PET-MAD, in a cluster expansion on structures that the potential relaxed and DFT didn't run on Lu4SiAsSe2 (P2/m), pair: As Se finished: ordering energy ΔE_ord (CE trained on ML potential energies) = 12 meV atom⁻¹
PET-OMATPES, in a cluster expansion on structures that the potential relaxed and DFT didn't run on Sn2Mn3Li3 (Cmmm), pair: Li Mn finished: ordering energy ΔE_ord (CE trained on ML potential energies) = 15 meV atom⁻¹